Task: estimate the r²SCAN result for oxygen interstitial near the heterointerface of an amorphous Al2O3 film on amorphous InGaZn4O7 (4.3 Å into the amorphous InGaZn4O7 from interface 1, bonded to 1 Ga + 1 In + 2 Zn at charge 0, bonded to 2 Al + 1 In + 1 Zn at charge -2) (remark: one site in one model; a metastable level in HSE06; the glass itself may hold the carrier; the defect moves or rebonds away from this site; its depth differs with its charge; the same calculation in HSE06 missed its lab check).
Answer: (0/-1) charge transition level above the VBM of amorphous InGaZn4O7 1.22 eV